DFT results

amorphous In-Ga-Zn oxide (In:Ga:Zn = 5:1:3), O atom (bonded to 3 In; to 3 In and 1 Zn without the defect; 1.77 Å from the defect) at an O vacancy (charge +2; the missing O was bonded to 3 In and 1 Zn; nearest metals Zn at 2.1 Å, In at 2.5 Å, In at 2.6 Å, In at 2.8 Å and Zn at 3.1 Å)
functional: HSE06 on r2SCAN geometries
remark: such values missed their lab check; a learned potential made the glass; includes a lasting rearrangement of the glass
¹⁷O quadrupolar coupling constant C_Q: 5.07 MHz

Ni-adatom defect on free-standing monolayer GeSe in the puckered phase
functional: r2SCAN+rVV10
equilibrium charge state at midgap: 0.00 e